First-principles data

Within DFT (LDA), a (11-20) slab of rhombohedral InAlO$_3$ (R3c) (slab thickness = 10.3 Å) (remark: doubtful: it includes the strain energy of another functional's geometry) is found to have a surface energy γ of 1.66 J/m2.
tetragonal LiAg (I4$_1$/amd) was studied in DFT-PBE, where its average DOS within approximately ±0.4 eV of the Fermi level equals 0.306 states/eV per atom, its orientationally averaged unscreened plasma frequency equals 6.654 eV, its intraband plasma frequency ω$_p$ (E ∥ ab) equals 6.081 eV, its c-axis Drude plasma frequency equals 7.674 eV, its direction-averaged resistivity scaling figure of merit (ρ$_{0λ}$) equals 10.80 10⁻¹⁶ Ω m² and its ab-plane ρ × λ equals 12.42 10⁻¹⁶ Ω m².